PbB2SnO6 (space group R-3) | PW91 (remark: doubtful: it includes the strain energy of another functional's geometry) | formation energy: -2.00 eV atom⁻¹
Ba2NiB6O12 (space group R-3) | rev-vdW-DF2 (remark: doubtful: it includes the strain energy of another functional's geometry) | formation energy: -2.59 eV atom⁻¹
Hf2N2O (space group C2/m) | r2SCAN meta-GGA | formation energy: -2.51 eV atom⁻¹
Ni2RuCoGe4 (space group Pm) | DFT (PBE) (remark: doubtful: it includes the strain energy of another functional's geometry) | formation energy: -0.24 eV atom⁻¹
NbGaRb8O8 (space group C2/m) | DFT-LDA (remark: doubtful: it includes the strain energy of another functional's geometry) | formation energy: -1.62 eV atom⁻¹
PbTaVS6, sheet | r2SCAN meta-GGA (remark: doubtful: it includes the strain energy of another functional's geometry) | formation energy: -0.76 eV atom⁻¹
PbBiBa2O6 (space group C2/m) | DFT (PBE) | formation energy: -1.79 eV atom⁻¹
BaCaO4 (space group P21/c) | DFT (PBEsol) (remark: doubtful) | formation energy: -1.97 eV atom⁻¹
Ti2ZrHfSe8 (space group P3m1) | r2SCAN+D3(BJ) | formation energy: -1.42 eV atom⁻¹
ZnMg7S8 (space group Cmmm) | DFT (PBEsol) | formation energy: -1.37 eV atom⁻¹
Ti2SnO6 (space group C222) | MACE-MPA-0 (machine-learned potential) | formation energy: -2.60 eV atom⁻¹
SnRbCsBr6 (space group F-43m) | optB88-vdW | formation energy: -1.70 eV atom⁻¹